Formula, Symmetry, Functional, Electron effective mass [m0]
Na2CaZnF6, Fm-3m, BEEF-vdW, 0.58
rubidium azide, R-3m, DFT-PBEsol, 0.97